DFT results

MoWS6 (P4/n) was studied in DD-r2SCANH, where its computed direct band gap equals 2.019 eV.